| compound | case | theory | remark | result |
|---|---|---|---|---|
| amorphous indium gallium zinc oxide with an atomic ratio of In:Ga:Zn = 5:1:3 | In atom (bonded to 5 O; to 6 O without the defect; 2.62 Å from the defect) at an O vacancy (charge 0; the missing O was bonded to 2 In and 2 Zn; nearest metals In at 1.4 Å, Zn at 1.8 Å, Zn at 2.6 Å, In at 2.6 Å and Zn at 3.1 Å) | HSE06 on r2SCAN geometries | such values missed their lab check, which had only other elements; a learned potential made the glass | ¹¹⁵In NQCC (C_Q) 182 MHz |
| amorphous InGaZnO₄ generated with a cooling rate of 3 K/ps | In atom (bonded to 4 O; to 5 O without the defect; 3.85 Å from the defect) at an O vacancy (charge +2; the missing O was bonded to 1 In, 1 Ga and 2 Zn; nearest metals Zn at 2.2 Å, In at 2.5 Å, Ga at 2.7 Å, Zn at 3.0 Å and In at 3.5 Å) | LAK on r2SCAN geometries | such values missed their lab check, which had only other elements; a learned potential made the glass; includes a lasting rearrangement of the glass | ¹¹⁵In NQCC (C_Q) 222 MHz |
| non-crystalline In-Zn oxide of metal composition In:Zn = 2:1 | In atom (bonded to 5 O; 3.17 Å from the defect) at an O vacancy (charge +2; the missing O was bonded to 3 In and 1 Zn; nearest metals Zn at 1.9 Å, In at 2.3 Å, In at 2.6 Å, In at 2.7 Å and In at 3.2 Å) | LAK on r2SCAN geometries | such values missed their lab check, which had only other elements; a learned potential made the glass | ¹¹⁵In NQCC (C_Q) -231 MHz |
| amorphous In-Ga oxide (In:Ga = 2:1) | In atom (bonded to 6 O; 2.61 Å from the defect) at interstitial H (charge -1; as a hydroxyl; nearest metals In at 2.4 Å, In at 2.5 Å, In at 2.6 Å, Ga at 2.8 Å and In at 3.1 Å) | HSE06 on r2SCAN geometries | such values missed their lab check, which had only other elements; a learned potential made the glass; the structure isn't a minimum in HSE06; it may ionize in a larger cell; metals trap two of the electrons, and in HSE06 such forms are almost never as stable as charge +1 | ¹¹⁵In NQCC (C_Q) 246 MHz |
| amorphous indium gallium zinc oxide with an atomic ratio of In:Ga:Zn = 2:1:2 | In atom (with a share of the trapped electrons; neighbours O at 2.19, 2.29, 2.36 and 2.45 Å; nearest metal Zn at 2.55 Å; 2.69 Å from the defect) at interstitial H (charge -1; as a hydroxyl; nearest metals Zn at 2.5 Å, In at 2.7 Å, Ga at 2.7 Å, Ga at 2.9 Å and Ga at 3.0 Å) | r²SCAN | such values missed their lab check, which had only other elements; a learned potential made the glass; it may ionize in a larger cell; metals trap two of the electrons, and in HSE06 such forms are almost never as stable as charge +1; includes a lasting rearrangement of the glass | ¹¹⁵In NQCC (C_Q) -287 MHz; electric-field-gradient (EFG) asymmetry η 0.37 |
| amorphous In-Ga-Zn oxide (In:Ga:Zn = 4:1:1) | In atom (bonded to 5 O at 2.10 to 2.13 Å), defect-free, quenched sample 2 | HSE06 on r2SCAN geometries | such values missed their lab check, which had only other elements; a learned potential made the glass | ¹¹⁵In NQCC (C_Q) -147 MHz |
| amorphous indium gallium zinc oxide with an atomic ratio of In:Ga:Zn = 1:1:4 | In atom (bonded to 6 O; 3.82 Å from the defect) at an O vacancy holding one H (charge +1; as H on metal; the missing O was bonded to 1 In and 3 Zn; nearest metals Zn at 1.7 Å, Zn at 1.9 Å, In at 2.2 Å, Zn at 2.5 Å and Ga at 3.6 Å) | r²SCAN | such values missed their lab check, which had only other elements; a learned potential made the glass | ¹¹⁵In NQCC (C_Q) 89 MHz; electric-field-gradient (EFG) asymmetry η 0.30 |
| amorphous In-Ga-Zn oxide (In:Ga:Zn = 10:1:1) | In atom (bonded to 7 O; to 6 O without the defect; 3.90 Å from the defect) at an O vacancy holding one H (charge -1; as H on metal; the missing O was bonded to 3 In; nearest metals In at 2.1 Å, In at 2.2 Å, In at 2.4 Å, Ga at 2.9 Å and In at 3.5 Å) | r²SCAN | such values missed their lab check, which had only other elements; a learned potential made the glass; it may ionize in a larger cell; metals trap two of the electrons, and in HSE06 such forms are almost never as stable as charge +1; includes a lasting rearrangement of the glass | ¹¹⁵In NQCC (C_Q) 136 MHz; electric-field-gradient (EFG) asymmetry η 0.68 |
| In₂O₃ in the amorphous state | In atom (bonded to 5 O at 2.04 to 2.25 Å), pristine, quenched model 2 | LAK on r2SCAN geometries | such values missed their lab check, which had only other elements; a learned potential made the glass | ¹¹⁵In NQCC (C_Q) -277 MHz |
| amorphous indium gallium zinc oxide with an atomic ratio of In:Ga:Zn = 2:2:1 | In atom (bonded to 5 O; to 6 O without the defect; 3.87 Å from the defect) at interstitial H (charge -1; as H on metal; nearest metals Zn at 1.9 Å, In at 1.9 Å, In at 2.1 Å, In at 3.2 Å and In at 3.3 Å) | LAK on r2SCAN geometries | such values missed their lab check, which had only other elements; a learned potential made the glass; usually not the lowest form at this charge | ¹¹⁵In NQCC (C_Q) -280 MHz |
| amorphous indium gallium zinc oxide with an atomic ratio of In:Ga:Zn = 4:2:3 | In atom (bonded to 5 O at 2.09 to 2.25 Å), pristine, quenched model 6 | r2SCAN with semicore states | such values missed their lab check, which had only other elements; a learned potential made the glass | ¹¹⁵In NQCC (C_Q) -179 MHz |
| amorphous indium gallium zinc oxide with an atomic ratio of In:Ga:Zn = 5:1:6 | In atom (bonded to 6 O; 2.24 Å from the defect) at interstitial H (charge -1; as a hydroxyl; nearest metals In at 2.2 Å, Zn at 2.4 Å, Zn at 2.5 Å, In at 2.5 Å and In at 2.9 Å) | LAK on r2SCAN geometries | such values missed their lab check, which had only other elements; a learned potential made the glass; metals trap two of the electrons, and in HSE06 such forms are almost never as stable as charge +1; includes a lasting rearrangement of the glass | ¹¹⁵In NQCC (C_Q) 149 MHz |
| amorphous indium gallium zinc oxide with an atomic ratio of In:Ga:Zn = 3:1:2 | In atom (bonded to 5 O at 2.07 to 2.34 Å), pristine, quenched model 6 | HSE06 on r2SCAN geometries | such values missed their lab check, which had only other elements; a learned potential made the glass; the sign means little, as η is near 1 | ¹¹⁵In NQCC (C_Q) 188 MHz |
| non-crystalline In-Zn oxide of metal composition In:Zn = 1:1 | In atom (bonded to 6 O; to 5 O without the defect; 2.55 Å from the defect) at interstitial H (charge -1; as a hydroxyl; nearest metals Zn at 2.2 Å, Zn at 2.4 Å, In at 2.6 Å, In at 2.6 Å and In at 2.7 Å) | HSE06 on r2SCAN geometries | such values missed their lab check, which had only other elements; a learned potential made the glass; metals trap two of the electrons, and in HSE06 such forms are almost never as stable as charge +1; includes a lasting rearrangement of the glass; the sign means little, as η is near 1 | ¹¹⁵In NQCC (C_Q) 134 MHz |
| non-crystalline In-Ga oxide of metal composition In:Ga = 3:1 | In atom (bonded to 6 O; 3.46 Å from the defect) at interstitial H (charge -1; as H on metal; nearest metals In at 1.8 Å, In at 2.1 Å, In at 3.1 Å, In at 3.5 Å and In at 3.7 Å) | HSE06 on r2SCAN geometries | such values missed their lab check, which had only other elements; a learned potential made the glass; usually not the lowest form at this charge | ¹¹⁵In NQCC (C_Q) -238 MHz |
| non-crystalline In-Ga oxide of metal composition In:Ga = 1:1 | In atom (with a share of the trapped electrons; neighbours O at 2.14, 2.16 and 2.17 Å; nearest metal Ga at 2.67 Å; 3.5 Å from the defect) at interstitial H (charge -1; as a hydroxyl; nearest metals Ga at 2.4 Å, Ga at 2.5 Å, In at 2.7 Å, In at 2.7 Å and Ga at 2.7 Å) | HSE06 on r2SCAN geometries | such values missed their lab check, which had only other elements; a learned potential made the glass; metals trap two of the electrons, and in HSE06 such forms are almost never as stable as charge +1; includes a lasting rearrangement of the glass | ¹¹⁵In NQCC (C_Q) -440 MHz; electric-field-gradient (EFG) asymmetry η 0.49 |
| amorphous indium gallium zinc oxide with an atomic ratio of In:Ga:Zn = 2:3:1 | In atom (bonded to 6 O at 2.09 to 2.26 Å), pristine, quenched model 2 | LAK on r2SCAN geometries | such values missed their lab check, which had only other elements; a learned potential made the glass | ¹¹⁵In NQCC (C_Q) -51 MHz |
| amorphous indium gallium zinc oxide with an atomic ratio of In:Ga:Zn = 3:1:1 | In atom (bonded to 5 O; 3.92 Å from the defect) at interstitial H (charge -1; as H on metal; nearest metals Zn at 1.7 Å, In at 1.9 Å, Zn at 2.5 Å, Ga at 3.0 Å and In at 3.1 Å) | HSE06 on r2SCAN geometries | such values missed their lab check, which had only other elements; a learned potential made the glass; usually not the lowest form at this charge | ¹¹⁵In NQCC (C_Q) -401 MHz |
| amorphous indium gallium zinc oxide with an atomic ratio of In:Ga:Zn = 2:1:1 | In atom (bonded to 6 O; 2.62 Å from the defect) at interstitial H (charge -1; as a hydroxyl; nearest metals In at 2.6 Å, Zn at 2.6 Å, In at 2.6 Å, In at 2.6 Å and Zn at 2.7 Å) | HSE06 on r2SCAN geometries | such values missed their lab check, which had only other elements; a learned potential made the glass; it may ionize in a larger cell; metals trap two of the electrons, and in HSE06 such forms are almost never as stable as charge +1 | ¹¹⁵In NQCC (C_Q) 197 MHz |